Within r2SCAN+U, TlCu4F7 (space group Immm, no. 71) is found to have a states at Fermi level with spin-orbit coupling of 0.38 per eV per atom. SrAg2Ga2 (space group I4/mmm) was studied in DFT (r2SCAN), where its mean Bader charge (Sr) equals 1.42 e, its mean Bader charge (Ag) equals -0.53 e and its mean Bader charge (Ga) equals -0.18 e. Within DFT (r2SCAN), TlPbVO5 (space group C2/c, no. 15) is found to have a calculated least direct gap of 2.36 eV and a calculated band gap with spin-orbit coupling of 2.20 eV. Within r2SCAN+rVV10, Rb4AmO4 (space group C2/m, no. 12) is found to have a nearest neighbours (Am–O) of 2.06 Å and a nearest neighbours (Rb–O) of 2.64 Å. Within DFT (r2SCAN), AgCuPtF6 (space group P4_2nm, no. 102) (remark: elastically unstable) is found to have an elastic constant (C11) of 70.9 GPa, an elastic constant (C12) of 62.8 GPa, an elastic constant (C13) of 67.1 GPa, an elastic constant (C33) of 113 GPa, an elastic constant (C44) of -1.6 GPa and an elastic constant (C66) of 32.9 GPa. Within DFT (r2SCAN), vanadyl phosphate (space group P4_2/mbc, no. 135) is found to have a distance to the next valence band of 0.00 eV. Ta2WBe2 (space group P4/mbm, no. 127) was studied in DFT (r2SCAN), where its formation energy equals -0.27 eV/atom. Cr2TcAsO6 (space group P1) was studied in r2SCAN+U, where its mean Bader charge (Cr) equals 1.70 e, its mean Bader charge (Tc) equals 2.01 e, its mean Bader charge (As) equals 1.77 e and its mean Bader charge (O) equals -1.20 e.